Calculations on Zn₆Au₅Pt (space group Immm, No. 71) with DFT (r2SCAN) yield a formation energy of -0.28 eV/atom.
Calculations on Mg₁₂ScY₃ (space group P4/mmm, No. 123) with DFT (r2SCAN) yield a formation energy of -0.06 eV/atom.
With r²SCAN+rVV10, we obtain for ThCe₃Rb₃Se₈ (space group R3̄m, No. 166) a formation energy of -2.00 eV/atom.
With DFT (r2SCAN), we obtain for FeMg₂CaH₈ (space group P3̄m1, No. 164) a formation energy of -0.41 eV/atom.
Calculations on Al₄Cu₃NiY₂ (space group P4̄m2, No. 115) with DFT (r2SCAN) yield a formation energy of -0.48 eV/atom.
With DFT (r2SCAN), we obtain for Pu2TcAu (space group P4/mmm) a formation energy of -0.30 eV/atom.
Calculations on SnGa₄In₄ (space group I4/mmm, No. 139) with DFT (r2SCAN) yield a formation energy of 0.12 eV/atom.
With r²SCAN+rVV10, we obtain for RbPCl6 (space group C2/c) a formation energy of -1.20 eV/atom.
With r²SCAN+rVV10, we obtain for (NH4)2Zn(H2P2O7)2·2H2O (space group P-1) a formation energy of -1.49 eV/atom.
With DFT (r2SCAN), we obtain for Rh₅Ba₂As₄ (space group Fmmm, No. 69) a formation energy of -0.75 eV/atom.
Calculations on NpFe₂K₂O₆ (space group Cm, No. 8) with r²SCAN+U yield a formation energy of -2.23 eV/atom.
With DFT (r2SCAN), we obtain for Ga₂AgTi (space group P4/mmm, No. 123) a formation energy of -0.28 eV/atom.